crystal & space group & theory & remark & result & experiment \\
\hline
C14 MoBe2 & - & r²SCAN+rVV10 & - & calculated density 6.11 g/cm3; ΔE vs. competing phases -109 meV atom⁻¹; cohesive energy Ec 4.92 eV per atom; DOS at EF 0.31 per eV per atom & density 6.058 g/cm³ (X-ray density) \\
Ti2BN & Cmcm & DFT (r2SCAN) & - & ω_max(Γ) without LO-TO splitting 803 cm^-1; phonon frequency ω of the strongest Raman-active mode with 700 < ω < 1400 cm⁻¹ 803 cm^-1 & - \\
defect chalcopyrite HgGa2S4 & - & r²SCANh & without LO-TO splitting & highest optical phonon frequency at Γ 369 cm^-1 & - \\
Mg2TiIn4 & Cmmm & DFT (r2SCAN) & - & volume 22.0 Å³/atom & - \\
Cu2HgGeTe4 & I-4 & r²SCAN+rVV10 & - & calculated density 6.69 g/cm3; ΔE vs. competing phases 16 meV atom⁻¹; cohesive energy Ec 2.99 eV per atom & Cu2HgGeTe4 (tetragonal, I-42m): density 6.743 g/cm³ (calculated from X-ray cell) \\
V5GeB2(001) & I4/mcm & r²SCAN+rVV10 & - & surface energy γ 2.96 J m-2 & - \\
BeZnGe2As4 & I-42m & r²SCAN+rVV10, quasi-harmonic to first order & - & αV/3 at 300 K (r2SCAN) 6.8 ppm/K; average linear thermal expansion coefficient from 300 to 1000 K calculated with r2SCAN 7.7 ppm/K; thermodynamic Gruneisen parameter γth at T = 300 K from the r2SCAN meta-GGA 0.86; constant-volume thermal pressure coefficient at 300 K from the r2SCAN functional 1.52 MPa/K & - \\
Nd4Cu2O7 & C2/m & r²SCAN+U & - & calculated density 7.03 g/cm3; ΔE vs. competing phases 24 meV atom⁻¹ & - \\
MgB4 & Pnma & perturbation theory (r²SCAN) & - & high-frequency dielectric constant used as input to AMSET 10.5 & - \\
Pd6Si & Cmcm & DFT (r2SCAN) & - & ΔEf -0.31 eV per atom & - \\
Zr4BN2 & Cmcm & DFT (r2SCAN) & - & G 118 GPa; Young's modulus (Y) 296 GPa & - \\
orthorhombic perovskite SrZrO3 & Pnma & hybrid DFT (HSE06) & - & static relative permittivity 35.7 & static permittivity 30 (perovskite, ceramic) \\